DFT results

formula & symmetry & case & theory & result \\
\hline
ZrCo$_3$B$_2$ & R-3m & H interstitial (H$_{i}$) & r2SCAN & total magnetic moment of the cell with one extra H atom relative to the pristine cell 0.00 μ_B \\
Cd$_4$ZnBe$_3$S$_8$ & P1 & substitutional Na on the Cd site (Na$_{Cd}$) & the study of a defect (r²SCAN+rVV10, against HSE06's band edges, with one trapped carrier's self-interaction removed) & energy of formation of the defect with the Fermi energy at the gap centre, in the growth limit that favours it 0.10 eV \\
Y$_2$NiSi$_3$ & Fddd & - & r2SCAN & cell volume per atom 18.5 A^3/atom \\
GeSi2O6 & C2/c & (11-1) surface, against: GaAs & band alignment (HSE06, as a correction to r²SCAN+rVV10) & electron injection barrier from GaAs at the most stable face (HSE06) 0.89 eV; hybrid-functional (HSE06) hole barrier ΔE$_v$ from GaAs for the most stable surface 4.22 eV; HSE06 limiting barrier height for carriers from GaAs 0.89 eV \\